[r2SCAN+rVV10] BaZnBi₂ (space group I4/mmm): density ρ = 8.10 g/cm^3, E_compound − E_competing phases = 1 meV per atom, E_coh = 2.86 eV atom⁻¹, N(EF) = 0.14 per eV per atom [lab value: density = 7.98 g/cm³ (SrZnBi2 type, single crystal, X-ray density, X-ray diffraction)]
[DFT-r2SCAN] orthorhombic Ca₃AsN: density ρ = 3.26 g/cm^3, E_compound − E_competing phases = -132 meV per atom, E_coh = 4.08 eV atom⁻¹
[DFT-r2SCAN] hardystonite (Ca₂ZnSi₂O₇): density ρ = 3.42 g/cm^3, E_compound − E_competing phases = 8 meV per atom, E_coh = 5.90 eV atom⁻¹ [lab value: density = 3.42 g/cm³ (hardystonite, calculated from X-ray cell)]
[DFT-r2SCAN] Heusler LuCu2In (space group Fm-3m): density ρ = 10.09 g/cm^3, E_compound − E_competing phases = 40 meV per atom, E_coh = 3.96 eV atom⁻¹, N(EF) = 0.33 per eV per atom